WC gives ScSbO4 (Cmmm) (+0.8% uniaxial strain along [010]) a calculated band gap of 1.40 eV.